Simulation summary

Calculations on MnRuSe2 [P-4m2, #115] with rVV10 yield a ΔE_f of -0.20 eV per atom.
With MACE-MPA-0 (machine-learned potential), we obtain for a Co_Al center (next to 3 C) in Al6C3N2 [R-3m, #166] (sublattice concentration 1/18) a substitution energy E_sub of 2.15 eV.
With HSE06 hybrid DFT, we obtain for Hf3ZnO [Cmcm, #63] a density of states within about 0.2 eV of the Fermi energy of 0.396 states/eV per atom.
With r²SCAN+SOC, we obtain for a Ti2MoPd(110) slab [Fm-3m, #225] (6.6 Å thick film) a density of states within about 0.2 eV of the Fermi energy of 0.882 states/eV per atom.
With PET-MAD-S 1.6 (machine-learned potential), we obtain for a V_W[0] center (site 2 of 2) in W2Mo3AlN6 [P3m1, #156] (pure-element reservoirs, 48-atom supercell) a formation energy of 1.01 eV.
Calculations on Y3Ge2 [P4/mbm, #127] with r2SCAN meta-GGA yield a unit-cell edge length a of 7.587 angstrom, a unit-cell edge length c of 4.258 angstrom, a mass per unit volume of 5.582 g/cm³, a mean NN distance of 2.893 angstrom and a smallest interatomic separation of 2.691 angstrom.
Calculations on the (11-20) surface of LaScSe2 [R-3m] (11.9 Å film) with HSE12s yield a density of states within about 0.2 eV of the Fermi energy of 0.435 states/eV per atom.
Calculations on In2GaAlSe6 [C2/c, #15] with r²SCAN+rVV10 yield a mean atomic volume of 25.8 A^3/atom.
Calculations on a Mo_Nb[0] center (next to 4 Mo and 4 Nb) in Nb2VMo [F-43m, #216] (calculated in a cell of 32 atoms) with HSE06 hybrid DFT yield a density of states within about 0.4 eV of the Fermi energy of 0.940 states/eV per atom.
With r2SCAN meta-GGA, we obtain for the (10-10) surface of CoNi2Zn [R-3m] (5.8 Å film) a surface energy of 2.00 J m-2.
Calculations on ScInF4 [C2/c, #15] with r2SCAN meta-GGA yield a unit-cell edge length a of 13.43 angstrom, a cell parameter along the b axis of 5.235 angstrom and a unit-cell edge length c of 5.735 angstrom.
Calculations on a Pb4SnS5(110) slab [I4/m, #87] (6.6 Å thick film) with WC yield an EA of 3.22 eV.
With DFT (PBEsol), we obtain for a NiV2O6(010) slab [Amm2, #38] (10.7 Å thick film) an ionization potential of 7.02 eV.
Calculations on Zn substituting for In in CaInB2O6 [R-3] (1 in 4) with r²SCAN+SOC yield a density of states within about 0.4 eV of the Fermi energy of 0.469 states/eV per atom.
Calculations on a Hg_Cd[0] center (site 1 of 3) in MgCd3Hg4Te8 [Pmm2, #25] (pure-element reservoirs, 32-atom supercell) with DFT (PBEsol) yield a formation energy of 0.49 eV.
With PET-OMat-S (machine-learned potential), we obtain for a Ti4C2GeSn(11-20) slab [P-6m2, #187] (6.2 Å thick film) a surface energy of 2.05 J m-2.
With DFT (PBEsol), we obtain for an O_F center in PdPbF6 [R-3, #148] (sublattice concentration 1/24) a unit-cell edge length a of 5.353 angstrom, a unit-cell edge length c of 14.96 angstrom, an average distance from the dopant atom to the nearest neighboring atom of 1.861 angstrom and a ΔV_atom/V_atom of -3.786 %.
With HSE03, we obtain for a Sn_Pt center in L12 CrPt3 (sublattice concentration 1/24) a density of states within about 0.4 eV of the Fermi energy of 0.661 states/eV per atom, a spin polarization near E_F of 37.48 % and a highest spin moment of any atom of 3.432 Bohr magnetons.
With r2SCAN meta-GGA, we obtain for a neutral Se vacancy (site 7 of 8) in PtSnTa2Se8 [P3m1] (36-atom cell, from the pure elements) (remark: doubtful: it includes the strain energy of another functional's geometry) a formation energy of 2.59 eV.
Calculations on the (101) surface of Rh2AgZn3 [P4/mmm] (11.5 Å film) with r²SCAN+SOC yield a surface energy of 1.81 J m-2.
With r2SCAN meta-GGA, we obtain for a Ti4AlSiN2(11-20) slab [P-6m2, #187] (7.4 Å thick film) a work function Φ of 3.39 eV.
With r2SCAN meta-GGA, we obtain for a NaBH3(100) slab [P-1, #2] (14.3 Å thick film) a geometric slab thickness excluding atomic radii of 14.71 angstrom and a smallest interatomic separation of 1.200 angstrom.
With HSE12s, we obtain for a Ni5Cu(110) slab [P4/mmm, #123] (3.5 Å thick film) (remark: doubtful: the cells may be in different spin or electronic states, so their differences needn't come from the stated change) a density of states within about 0.2 eV of the Fermi energy of 0.201 states/eV per atom, a spin polarization near E_F of 3.36 % and a highest spin moment of any atom of 1.053 Bohr magnetons.
Calculations on a Sr8Ag(001) slab [I4/mmm, #139] (4.4 Å thick film) with HISS yield a work function Φ of 2.56 eV.